At the HSE06 level, missing O atom near the interface of amorphous SiO2 with amorphous InGaZnO4 (a-SiO2 side, 0.1 Å from interface 2, local coordination 2 In + 1 Si) (remark: one site in one model; a metastable level; this method missed its lab check) shows a +1/0 CTL referenced to the VBM of amorphous InGaZnO4 of 1.33 eV, a (+1/0) charge transition level below the CBM of amorphous InGaZnO4 of 1.30 eV, a +1/0 CTL referenced to the VBM of amorphous SiO2 of 2.48 eV and a (+1/0) charge transition level below the CBM of amorphous SiO2 of 5.00 eV. According to TASK, oxygen vacancy with incorporated hydrogen near the interface between amorphous Al2O3 and the amorphous InGaZnO4 beneath it (in the amorphous InGaZnO4, 0.2 Å away from interface 1) (remark: one site in one model; the glass itself may hold the carrier; the passivant doesn't stay bonded at the defect; its depth differs with its charge; the same calculation in HSE06 missed its lab check) has a +3/+1 CTL referenced to the VBM of amorphous InGaZnO4 of 1.53 eV. According to r2SCAN, interstitial H near the interface of amorphous HfO2 on amorphous InGaZnO4 (1.0 Å into the amorphous InGaZnO4 from interface 1, bonded to 1 O at charge +1, bonded to 1 In + 1 Zn at charge -1) (remark: one site in one model; one charge is only metastable; the same calculation in HSE06 missed its lab check) has a +1/-1 CTL referenced to the VBM of amorphous InGaZnO4 of 2.61 eV.